Computed values

Calculations on MgPb2Sn2Se5 (R3m) with DFT-HSE06 yield a calculated minimum direct band gap of 0.379 eV.
With r2SCAN50, we obtain for aluminium sulfide (C2/m) a calculated minimum direct band gap of 5.910 eV. Measurements on Al2S3 (P61) find a band gap of 4.1 eV.